At the spin-polarised G0W0 from HSE06 level, rhombohedral ScVO3 (space group R-3, no. 148) (start: HSE06) shows an energy of the lowest unoccupied d state relative to the CBM (G0W0 on HSE06) of 0.00 eV.
According to spin-polarised G0W0 from HSE06, YMoO3 (space group Pnma) has an energy of the lowest unoccupied d state relative to the CBM (G0W0 on HSE06) of 0.00 eV.
At the spin-polarised G0W0 from HSE06 level, rock-salt MnO (space group Fm-3m) shows an energy of the lowest unoccupied d state relative to the CBM (G0W0 on HSE06) of 2.02 eV.
At the spin-polarised G0W0 from HSE06 level, rhombohedral BaNi4O8 (space group R-3m, no. 166) shows an energy of the lowest unoccupied d state relative to the CBM (G0W0 on HSE06) of 0.00 eV.
At the spin-polarised G0W0 from HSE06 level, tetragonal Mn3O4 (space group I41/amd, no. 141) shows an energy of the lowest unoccupied d state relative to the CBM (G0W0 on HSE06) of 0.00 eV.
According to spin-polarised G0W0 from HSE06, tetragonal Bi2NiO6 (space group P42/mnm, no. 136) (start: HSE06) has an energy of the lowest unoccupied d state relative to the CBM (G0W0 on HSE06) of 4.81 eV.
At the spin-polarised G0W0 from HSE06 level, delafossite CuFeO2 (space group R-3m) shows an energy of the lowest unoccupied d state relative to the CBM (G0W0 on HSE06) of 0.00 eV.
According to spin-polarised G0W0 from HSE06, rhombohedral CaVO2 (space group R-3m, no. 166) has an energy of the lowest unoccupied d state relative to the CBM (G0W0 on HSE06) of 0.24 eV.
At the spin-polarised G0W0 from HSE06 level, rhombohedral Mg3NiO4 (space group R-3m, no. 166) (start: HSE06) shows an energy of the lowest unoccupied d state relative to the CBM (G0W0 on HSE06) of 0.30 eV.
According to spin-polarised G0W0 from HSE06, AgVP2S6 (space group P1) has an energy of the lowest unoccupied d state relative to the CBM (G0W0 on HSE06) of 0.00 eV.
According to spin-polarised G0W0 from HSE06, CaTi2O4-type Fe3O4 (start: HSE06) has an energy of the lowest unoccupied d state relative to the CBM (G0W0 on HSE06) of 0.00 eV.
At the spin-polarised G0W0 from HSE06 level, CuSiO3 (space group Pmma) shows an energy of the lowest unoccupied d state relative to the CBM (G0W0 on HSE06) of 0.00 eV.